Calculations on the P-4m2 phase of Si3Ge in which thallium substitutes for 4.17% of the silicon atoms (1.5×10²¹ dopants per cm³) (ordered (non-random) alloy, ordered array of neutral dopants, site adjacent to 2 Si and 2 Ge atoms, undoped-host r2SCAN cell, site point group C2v, SOC off) with LAK on r2SCAN geometries (remark: not checked against measurements; another form is close in energy, and other methods may prefer it) yield a Fermi level below the valence band edge (undoped host with as many holes in rigid bands) of 0.422 eV and a density of states at the Fermi level (undoped host with as many holes in rigid bands) of 6e+21 per eV per cm³.

With TASK on r2SCAN+rVV10 geometries, we obtain for R3m γ-InSe with 6.25% As_Se (As concentration 1.1×10²¹ cm⁻³) (bulk, neutral dopants in a periodic supercell, site with 3 In neighbors below the layer midplane (along z), pristine r2SCAN+rVV10 lattice constants, 3m site symmetry, SOC neglected) (remark: not checked against measurements; another form is close in energy, and other methods may prefer it) a Fermi level below the valence band edge of 0.335 eV and a Fermi level below the conduction band edge of 1.635 eV.